gaseous InMe3(C2H4), name: (ethylene)trimethylindium by PBE0-D3(BJ)//ωB97X-D3(BJ) (remark: not checked against measurements) => vertical ionization energy 8.49 eV, adiabatic ionization energy 7.56 eV, adiabatic electron affinity 0.44 eV, anion vertical detachment energy 1.71 eV
I_P point defect in unsupported 1L black phosphorus by HSE06 hybrid DFT (remark: depends on the cell's size; not checked against measurements) => formation energy when neutral (from solid I and black P) 1.37 eV, formation energy when neutral (with P from the monolayer itself and the rest from the elements) 1.38 eV
gaseous GeMeF3, name: trifluoro(methyl)germane by PBE0-D3(BJ)//ωB97X-D3(BJ) (remark: not checked against measurements) => vertical ionization energy 12.85 eV, adiabatic ionization energy 11.83 eV, adiabatic electron affinity 0.45 eV, anion vertical detachment energy 2.71 eV
bare Ru(0001), bis(cyclopentadienyl)ruthenium adsorbed on a full inhibitor layer of butylphosphonic acid (bound by BuPO3H2 → PC4H10O3* + ½ H2; 5.7 per nm²), less one molecule per cell,, 1.57 nm² cell, gas at 10 Pa by transition-state theory on optB88-vdW//r²SCAN+rVV10 (remark: not checked against measurements; the reference layer relaxed to a lower form; with estimated vibrations) => log10 of the equilibrium fractional coverage by the intact molecule, ignoring reactions (250 °C) -6.9